DFT results

compound  space group  functional  result
KNO2  Cm  DFT-r2SCAN  field gradient Vzz (K) -0.78 ×10²¹ V/m²; field gradient's asymmetry (K) 0.47; quadrupole coupling size (K) 1.14 MHz; highest NQR line (K) 0.591 MHz; field gradient Vzz (N) -12.0 ×10²¹ V/m²; field gradient's asymmetry (N) 0.34
La4Sb2AsSe  P2/m  r2SCAN+rVV10  states at Fermi level with spin-orbit coupling 0.29 per eV per atom
ScCu2Si2  I4/mmm  DFT-r2SCAN  electrons per atom (filled shells, Sc 3d) 2.0; band centre from the Fermi level (filled shells, Sc 3d) -2.37 eV; electrons per atom (filled shells, Cu 3d) 9.7; band centre from the Fermi level (filled shells, Cu 3d) -4.11 eV; electrons per atom (filled shells, Si 3p) 3.4; band centre from the Fermi level (filled shells, Si 3p) -3.98 eV
SrCuAs  I41md  DFT-HSE06  calculated least direct gap 0.81 eV; calculated band gap with spin-orbit coupling 0.59 eV; calculated least direct gap with spin-orbit coupling 0.80 eV